Computed values

According to PBEsol, CuMnYP₂ [I4̄m2] (remark: not the ground state) has a crystal density of 6.237 g/cm3, a mean nearest-neighbor separation of 2.419 Å, a unit-cell parameter a of 3.804 Å, a cell length c of 9.909 Å and an average nearest-neighbor distance at the 4-coordinate Cu site of 2.286 Å.

At the HSE06 level, NbInP₂O₈ [C2/m] shows a crystal density of 3.358 g/cm3, a mean nearest-neighbor separation of 1.668 Å, a unit-cell parameter a of 8.745 Å, a unit-cell parameter b of 5.225 Å, a cell length c of 8.608 Å and a lattice angle β of the conventional cell of 89.89 deg.

At the MACE-MPA-0 (machine-learned potential) level, PtLuLiGe [F4̄3m] shows a lowest zone-centre optic mode frequency (negative when imaginary) of 126.9 1/cm.

According to PBEsol, TaLaPb₂O₆ [C2/m] has a m_h* (harmonic average over directions) of 0.819 m0.

At the PBEsol level, lead tungsten oxide (PbWO₄) [I4₁/amd] shows a B_0 of 70 GPa. As measured, PbWO4 (I41/a) has a bulk modulus of 67 GPa.

According to HSE06, InAlSe2 [R-3m] has a density of states N(E) averaged over approximately E_F ± 0.2 eV of 0.042 states/eV per atom.

At the PET-OMat-S (machine-learned potential) level, MgZnSSe [P2/m] (at 6 GPa) shows a mean atomic volume of 17 A^3/atom.

At the rev-vdW-DF2 level, Mo₃VSe₇Te [P3m1] shows a crystal density of 6.737 g/cm3, a mean nearest-neighbor separation of 2.546 Å, a unit-cell parameter a of 3.338 Å, a cell length c of 26.04 Å and an average nearest-neighbor distance at the 6-coordinate V site of 2.497 Å.